{"compound": "Sc₆NiSe₂", "space_group": "P6̄2m", "method": "DFT-r2SCAN", "remark": "metallic, and in good metals electrons carry most of the heat", "bulk over shear modulus": 1.94, "longitudinal sound speed [km/s]": 5.47, "transverse sound speed [km/s]": 3.02, "mean sound speed [km/s]": 3.37, "Debye temperature [K]": 372, "minimum lattice thermal conductivity [W/(m K)]": 0.88}
{"compound": "Sr₃P₆O₆N₈", "space_group": "P3̄", "method": "DFT-r2SCAN", "bulk over shear modulus": 1.67, "longitudinal sound speed [km/s]": 6.63, "transverse sound speed [km/s]": 3.83, "mean sound speed [km/s]": 4.25, "Debye temperature [K]": 551, "minimum lattice thermal conductivity [W/(m K)]": 1.5}
{"compound": "TmVO₃", "space_group": "Pnma", "method": "r2SCAN+U", "bulk over shear modulus": 2.29, "longitudinal sound speed [km/s]": 6.35, "transverse sound speed [km/s]": 3.33, "mean sound speed [km/s]": 3.73, "Debye temperature [K]": 501, "minimum lattice thermal conductivity [W/(m K)]": 1.5}
{"compound": "LaAuAs", "space_group": "P3m1", "method": "DFT-r2SCAN", "remark": "metallic, and in good metals electrons carry most of the heat", "bulk over shear modulus": 1.87, "longitudinal sound speed [km/s]": 3.96, "transverse sound speed [km/s]": 2.22, "mean sound speed [km/s]": 2.47, "Debye temperature [K]": 254, "minimum lattice thermal conductivity [W/(m K)]": 0.56}
{"compound": "WPdPt", "space_group": "Imm2", "method": "DFT-r2SCAN", "remark": "metallic, and in good metals electrons carry most of the heat", "bulk over shear modulus": 2.18, "longitudinal sound speed [km/s]": 5.10, "transverse sound speed [km/s]": 2.72, "mean sound speed [km/s]": 3.04, "Debye temperature [K]": 367, "minimum lattice thermal conductivity [W/(m K)]": 0.97}
{"compound": "YSc3S6", "space_group": "P21/m", "method": "DFT-r2SCAN", "bulk over shear modulus": 2.00, "longitudinal sound speed [km/s]": 6.35, "transverse sound speed [km/s]": 3.48, "mean sound speed [km/s]": 3.88, "Debye temperature [K]": 423, "minimum lattice thermal conductivity [W/(m K)]": 0.99}
{"compound": "InZr₃F₁₅", "space_group": "R3̄c", "method": "DFT-r2SCAN", "bulk over shear modulus": 1.96, "longitudinal sound speed [km/s]": 5.95, "transverse sound speed [km/s]": 3.28, "mean sound speed [km/s]": 3.65, "Debye temperature [K]": 469, "minimum lattice thermal conductivity [W/(m K)]": 1.3}
{"compound": "Sc₈C₂O", "space_group": "C2/m", "method": "DFT-r2SCAN", "remark": "metallic, and in good metals electrons carry most of the heat", "bulk over shear modulus": 1.76, "longitudinal sound speed [km/s]": 6.84, "transverse sound speed [km/s]": 3.89, "mean sound speed [km/s]": 4.33, "Debye temperature [K]": 490, "minimum lattice thermal conductivity [W/(m K)]": 1.2}
{"compound": "AgMgPdF6", "space_group": "C2/c", "method": "DFT-r2SCAN", "bulk over shear modulus": 3.04, "longitudinal sound speed [km/s]": 3.94, "transverse sound speed [km/s]": 1.88, "mean sound speed [km/s]": 2.12, "Debye temperature [K]": 263, "minimum lattice thermal conductivity [W/(m K)]": 0.74}
{"compound": "CrRh₄", "space_group": "I4/m", "method": "DFT-r2SCAN", "remark": "metallic, and in good metals electrons carry most of the heat", "bulk over shear modulus": 1.67, "longitudinal sound speed [km/s]": 6.13, "transverse sound speed [km/s]": 3.54, "mean sound speed [km/s]": 3.93, "Debye temperature [K]": 490, "minimum lattice thermal conductivity [W/(m K)]": 1.3}
{"compound": "Pd₃Cu₃In₂", "space_group": "Pmmm", "method": "DFT-r2SCAN", "remark": "metallic, and in good metals electrons carry most of the heat", "bulk over shear modulus": 2.87, "longitudinal sound speed [km/s]": 4.57, "transverse sound speed [km/s]": 2.23, "mean sound speed [km/s]": 2.50, "Debye temperature [K]": 303, "minimum lattice thermal conductivity [W/(m K)]": 0.83}
{"compound": "TaNi4Al3", "space_group": "R-3m", "method": "DFT-r2SCAN", "remark": "metallic, and in good metals electrons carry most of the heat", "bulk over shear modulus": 2.70, "longitudinal sound speed [km/s]": 5.83, "transverse sound speed [km/s]": 2.90, "mean sound speed [km/s]": 3.25, "Debye temperature [K]": 418, "minimum lattice thermal conductivity [W/(m K)]": 1.2}